1. Ta₃CP₂ [R32]: PET-OMat-S (machine-learned potential) single-crystal elastic constant C44 127.2 GPa
2. Sr₂NaSiI [P4mm], -2% strain applied along the [001] axis: r²SCAN strain energy 1.846 meV atom⁻¹, stress along the uniaxial loading direction (positive for tension) -0.564 GPa
3. SnSrSi₂ [P4/mmm], external pressure of 0.5 GPa: revPBE mean atomic volume 23.4 Å³/atom
4. CoMnSr₂O₆ [P4/mmm], [100]–[001] shear strain: +5.4%: GGA-PBE mean distance to the closest neighbouring atom 2.055 Å, smallest first-neighbour distance of cobalt 1.902 Å, maximum first-shell Co–neighbour separation r_max 1.993 Å
5. In₄Te₂SeS [P3m1]: MACE-MPA-0+D3(BJ) (machine-learned potential) single-crystal elastic constant C44 7.01 GPa, Poisson's ratio (Voigt–Reuss–Hill average) 0.295
6. Pd₂IrCo₂Si₅ [P4mm], external pressure of 6 GPa: r²SCAN N(E) within ~0.2 eV of E_F 0.501 states/eV per atom
7. InScN₂ [Pmmn]: GGA-PBE lattice parameter a 3.274 Å, unit-cell edge length b 4.616 Å, unit cell dimension c 6.475 Å, calculated density 6.373 g/cm³, mean distance to the closest neighbouring atom 2.260 Å
8. TaWC2 [R-3m]: DFT-LDA mean atomic volume 10.4 Å³/atom
9. CsCl-type CsBr [Pm3̄m], under biaxial strain of -1.2% in the (110) plane: GGA-PBEsol static ε_r 7.6 [measured: unstrained CsBr (Pm-3m): static permittivity 6.67]
10. Ga2AlN3 [R3]: GGA-PBE lattice parameter a 5.520 Å, unit cell dimension c 15.53 Å, calculated density 5.068 g/cm³, mean distance to the closest neighbouring atom 1.929 Å
11. CdZnSSe [R3m], on the lattice of HgZnSSe: PET-OMAD-S (machine-learned potential) single-crystal elastic constant C44 18.46 GPa
12. TiZrPb₂O₆ [I4mm], +2% biaxial (100) strain at constant perpendicular cell length: rev-vdW-DF2 theoretical band gap E_g 2.13 eV